DFT (r2SCAN) run on Si dangling bond with two C back-bonds and one N back-bond near the nitridated SiO2/4H-SiC(11-20) interface, 0.6 Å into the 4H-SiC from interface 1, total charge +1, reaction: Si-H + H on an anion → bare Si + H2 (remark: one path at one site in one model; only H's modes are counted; the same calculation in HSE06 missed its lab check) finished: zero-point energy of the transition state minus that of the reactant state, with hydrogen = -0.173 eV, ΔE_ZPE‡ (forward, D) = -0.122 eV, zero-point shift of the backward barrier, protium = 0.008 eV, change in reverse barrier height due to zero-point energy, D case = 0.006 eV, ZPE correction to the reaction energy (H) = -0.181 eV, ZPE(final state) − ZPE(initial state), D isotope = -0.128 eV
DFT (r2SCAN) run on O-vacancy defect near the interface of an amorphous Al2O3 film on amorphous InGaZn4O7, 5.2 Å into the amorphous Al2O3 from interface 1, total charge 0, reaction: the O vacancy + H2 → 2 H on its cations (remark: one path at one site in one model; may include a change elsewhere in the stack; only H's modes are counted, with one too many at the saddle; not checked against measurements) finished: zero-point energy of the transition state minus that of the reactant state, with hydrogen = -0.139 eV, ΔE_ZPE‡ (forward, D) = -0.099 eV, zero-point shift of the backward barrier, protium = -0.121 eV, change in reverse barrier height due to zero-point energy, D case = -0.085 eV, ZPE correction to the reaction energy (H) = -0.019 eV, ZPE(final state) − ZPE(initial state), D isotope = -0.013 eV
DFT (r2SCAN) run on regular Si–O bond near the a-SiO2/a-InGaZnO4 interface (model 2), 2.1 Å into the amorphous SiO2 from interface 1, total charge 0, reaction: Si-O + HF → Si-F + H-O (remark: one path at one site in one model; may include a change elsewhere in the stack; only H's modes are counted, with one too many at the saddle; not checked against measurements) finished: zero-point energy of the transition state minus that of the reactant state, with hydrogen = -0.043 eV, ΔE_ZPE‡ (forward, D) = -0.030 eV, zero-point shift of the backward barrier, protium = -0.064 eV, change in reverse barrier height due to zero-point energy, D case = -0.045 eV, ZPE correction to the reaction energy (H) = 0.021 eV, ZPE(final state) − ZPE(initial state), D isotope = 0.015 eV
DFT (r2SCAN) run on SiO2 on strained Si0.75Ge0.25(001), lattice-matched in-plane to Si, Si dangling bond (backed by two Si and one Ge, a model of the Pb1 centre) near the interface, 1.0 Å into the Si0.75Ge0.25 from interface 1, total charge 0, reaction: Si-H + HF → Si-F + H2 (remark: one path at one site in one model; the reactants have a lower arrangement; the products have a lower arrangement; only H's modes are counted; not checked against measurements) finished: zero-point energy of the transition state minus that of the reactant state, with hydrogen = -0.103 eV, ΔE_ZPE‡ (forward, D) = -0.073 eV, zero-point shift of the backward barrier, protium = -0.027 eV, change in reverse barrier height due to zero-point energy, D case = -0.019 eV, ZPE correction to the reaction energy (H) = -0.075 eV, ZPE(final state) − ZPE(initial state), D isotope = -0.053 eV
DFT (r2SCAN) run on Si DB with Si_2O backbonding near the SiO2/Si(001) interface, 1.2 Å into the Si from interface 1, total charge 0, reaction: Si-H → H in one of that atom's back bonds (remark: one path at one site in one model; only H's modes are counted; the same calculation in HSE06 missed its lab check) finished: zero-point energy of the transition state minus that of the reactant state, with hydrogen = -0.058 eV, ΔE_ZPE‡ (forward, D) = -0.041 eV, zero-point shift of the backward barrier, protium = -0.039 eV, change in reverse barrier height due to zero-point energy, D case = -0.028 eV, ZPE correction to the reaction energy (H) = -0.019 eV, ZPE(final state) − ZPE(initial state), D isotope = -0.013 eV
DFT (r2SCAN) run on O-vacancy defect near the interface of an amorphous HfO2 film on amorphous In2O3, 0.3 Å into the amorphous In2O3 from interface 2, total charge 0, reaction: the O vacancy + H2 → 2 H on its cations (remark: one path at one site in one model; an end point may not be fully relaxed; only H's modes are counted; not checked against measurements) finished: zero-point energy of the transition state minus that of the reactant state, with hydrogen = -0.159 eV, ΔE_ZPE‡ (forward, D) = -0.112 eV, zero-point shift of the backward barrier, protium = -0.077 eV, change in reverse barrier height due to zero-point energy, D case = -0.055 eV, ZPE correction to the reaction energy (H) = -0.081 eV, ZPE(final state) − ZPE(initial state), D isotope = -0.058 eV
DFT (r2SCAN) run on Ga DB (As_2O back-bonded) near Al2O3/GaAs(001) with Ga termination, 0.8 Å into the GaAs from interface 1, the upper cation-terminated (001) face of GaAs against Al2O3, total charge 0, reaction: Ga-H + H′2 → Ga-H′ + HH′ (remark: one path at one site in one model; the start was held apart, and is no minimum; a doubtful saddle; no saddle lies above both ends; only H's modes are counted; not checked against measurements) finished: zero-point energy of the transition state minus that of the reactant state, with hydrogen = 0.000 eV, ΔE_ZPE‡ (forward, D) = 0.000 eV, zero-point shift of the backward barrier, protium = -0.014 eV, change in reverse barrier height due to zero-point energy, D case = -0.010 eV, ZPE correction to the reaction energy (H) = 0.014 eV, ZPE(final state) − ZPE(initial state), D isotope = 0.010 eV
DFT (r2SCAN) run on vacant O site near the junction of Al2O3 with the (001) surface of Si, 0.2 Å into the amorphous Al2O3 from interface 1, the upper (001) face of Si against Al2O3, total charge 0, reaction: among the atoms of the O vacancy + H2, a step that breaks Si-Si, Al-O, O-Al, O-Al and H-H and forms Si-H, Si-H, Si-H and Al-H (remark: one path at one site in one model; a more direct path may be much lower; only H's modes are counted; not checked against measurements) finished: zero-point energy of the transition state minus that of the reactant state, with hydrogen = -0.041 eV, ΔE_ZPE‡ (forward, D) = -0.029 eV, zero-point shift of the backward barrier, protium = -0.092 eV, change in reverse barrier height due to zero-point energy, D case = -0.065 eV, ZPE correction to the reaction energy (H) = 0.051 eV, ZPE(final state) − ZPE(initial state), D isotope = 0.036 eV
DFT (r2SCAN) run on vacant O site near the junction of Si4O5N2 with the (001) surface of Si, 0.3 Å into the amorphous Si4O5N2 from interface 1, total charge 0, reaction: Si-Si + NH3 → Si-NH2 + H-Si (remark: one path at one site in one model; an end point may not be fully relaxed; more than one step, with one saddle converged; only H's modes are counted; not checked against measurements) finished: zero-point energy of the transition state minus that of the reactant state, with hydrogen = -0.193 eV, ΔE_ZPE‡ (forward, D) = -0.136 eV, zero-point shift of the backward barrier, protium = -0.064 eV, change in reverse barrier height due to zero-point energy, D case = -0.045 eV, ZPE correction to the reaction energy (H) = -0.129 eV, ZPE(final state) − ZPE(initial state), D isotope = -0.091 eV
DFT (r2SCAN) run on O-vacancy defect near the interface of an amorphous HfO2 film on amorphous InGa3Zn2O8, 0.2 Å into the amorphous HfO2 from interface 1, total charge 0, reaction: the O vacancy + H2 → 2 H on its cations (remark: one path at one site in one model; the products have a lower arrangement; only H's modes are counted, with one too many at the saddle; not checked against measurements) finished: zero-point energy of the transition state minus that of the reactant state, with hydrogen = -0.084 eV, ΔE_ZPE‡ (forward, D) = -0.059 eV, zero-point shift of the backward barrier, protium = -0.076 eV, change in reverse barrier height due to zero-point energy, D case = -0.054 eV, ZPE correction to the reaction energy (H) = -0.008 eV, ZPE(final state) − ZPE(initial state), D isotope = -0.006 eV
DFT (r2SCAN) run on O-vacancy defect near the interface of an amorphous HfO2 film on amorphous InGaZnO4, 6.7 Å into the amorphous InGaZnO4 from interface 2, total charge 0, reaction: the O vacancy + H2 → 2 H on its cations (remark: one path at one site in one model; may include a change elsewhere in the stack; the reactants have a lower arrangement; the products have a lower arrangement; only H's modes are counted; not checked against measurements) finished: zero-point energy of the transition state minus that of the reactant state, with hydrogen = -0.082 eV, ΔE_ZPE‡ (forward, D) = -0.058 eV, zero-point shift of the backward barrier, protium = -0.093 eV, change in reverse barrier height due to zero-point energy, D case = -0.066 eV, ZPE correction to the reaction energy (H) = 0.011 eV, ZPE(final state) − ZPE(initial state), D isotope = 0.008 eV